Ba<sub>5</sub>GaO<sub>11</sub>Rh<sub>2</sub> (space group Pnma)
functional: DFT (r2SCAN)
CBM effective mass: 11.00 m_e

KZn2AcF8 (space group I-4)
functional: DFT (r2SCAN)
CBM effective mass: 0.56 m_e

KCmTe<sub>4</sub> (space group P4/nbm)
functional: r2SCAN+rVV10
CBM effective mass: 0.74 m_e

Na4GaCl5 (space group C2/m)
functional: DFT (r2SCAN)
CBM effective mass: 2.10 m_e